Simulation summary

Within HISS, an O vacancy near the interface of nitrided SiO2 on the polar faces of 4H-SiC (2.3 Å into the amorphous SiO2 from interface 2, the C face, (000-1), of 4H-SiC against nitrided SiO2, at a site bonded to 2 Si) (remark: one site in one model; a metastable level in HSE06; not converged with the cell's size; the same calculation in HSE06 missed its lab check) is found to have a trap energy ET − EV for the +2/+1 transition, with EV of 4H-SiC of 1.73 eV. H at an interstitial site near the interface between (0001)-oriented 4H-SiC and its Al2O3 overlayer (2.5 Å into the 4H-SiC from interface 1, the Si face, (0001), of 4H-SiC against Al2O3, bonded to 1 C + 1 Si at charge +1, bonded to 3 Si at charge -1) was studied in hybrid DFT (HSE06) (remark: one site in one model; a metastable level; this method missed its lab check), where its trap energy ET − EV for the 0/-1 transition, with EV of 4H-SiC equals 1.28 eV, its 0/-1 transition level below the CBM of 4H-SiC equals 1.85 eV, its (0/-1) charge transition level above the VBM of amorphous Al2O3 equals 2.85 eV and its thermodynamic transition level (0/-1), energy below the conduction band minimum of amorphous Al2O3 equals 2.59 eV.